Se2Ti, sheet, with the lattice vectors of TiS2 / HSEsol / electron affinity (EA) 5.38 eV
ClScTe, sheet, uniaxial ΔL/L_0 = +3.6% along the in-plane direction orthogonal to a shortest lattice vector / DFT (r2SCAN) / electron affinity (EA) 4.88 eV
MoSe2, sheet / HSE06@PBE / electron affinity (EA) 3.43 eV
MoTe2, sheet, uniaxial ΔL/L_0 = +0.8% along the in-plane direction orthogonal to a shortest lattice vector / DFT (r2SCAN) / electron affinity (EA) 3.98 eV
BiI3, sheet / HSE06@PBE / electron affinity (EA) 3.61 eV
B2InN3, sheet, uniaxial ΔL/L_0 = +0.75% along the in-plane direction orthogonal to a shortest lattice vector / hybrid DFT (HSE06) / electron affinity (EA) 1.57 eV
FeH2O2, sheet / DFT (r2SCAN) / electron affinity (EA) 1.07 eV
InSbSe2Te, sheet, biaxial strain ε_∥ = +1% / HSE06@PBE (remark: doubtful) / electron affinity (EA) 4.82 eV
AlGaTe2, sheet, biaxial strain ε_∥ = -1.6% / DFT (PBEsol) (remark: doubtful) / electron affinity (EA) 3.65 eV
Al4SSe3, sheet / DFT (PBEsol) / electron affinity (EA) 4.00 eV
MoS2, sheet / revPBE+SOC / electron affinity (EA) 4.26 eV
S5Se3Sn4, sheet / HSEsol (remark: doubtful) / electron affinity (EA) 4.93 eV